Calculated properties

beryllium tungsten selenide Be₃₅WSe₃₆ (P3m1); r²SCAN; density 4.41 g/cm³; cohesive energy 4.07 eV/atom
Li3UO4 (I4/mmm); r²SCAN; elongation of the equilibrium shape 1; flatness of the equilibrium shape 1.05; mean surface energy of the equilibrium shape 0.76 J/m²; formation energy of a 5 nm particle -2.742 eV per atom
L10 iron palladium (201) surface; r²SCAN; work function 4.36 eV
Hf-Ta-Re compound HfTaRe₂ (Fm3̄m), (110) facet; the study of adsorption in BEEF-vdW (on RPBE's structures); spread of the adsorption energy of H over BEEF-vdW's ensemble 0.05 eV
strontium orthostannate (Pbam); r²SCAN+rVV10; density 5.80 g/cm³; energy above competing phases 36 meV/atom; cohesive energy 5.36 eV/atom
Ca2Pd3Ge (R-3m), (11-26) surface; r²SCAN+rVV10; surface energy 1.28 J/m2
Sm-Cu-Ga compound SmCu₂Ga₂ (I4/mmm); r²SCAN; volume 17.3 Å³/atom
zinc tantalum tungsten oxide Zn₇Ta₈WO₂₈ (P1); r²SCAN (remark: the magnetic order is undecided); largest atomic moment 0.83 μB; magnetisation 0.04 T; lead of parallel spins over the best other order 0.0 meV per magnetic atom
Cr3Si-type OsMo₃; r²SCAN; bulk modulus 305 GPa
nickel sesquioxide (R3̄c); r²SCAN+U; shear modulus 82 GPa; Young's modulus 216 GPa
Ca3Co2O7 (Cmc21); r²SCAN; energy of a vacancy of O in a face 1.27 eV
Sc16Co24Ir7Pd (C2/m); r²SCAN; shear modulus 58 GPa; Young's modulus 155 GPa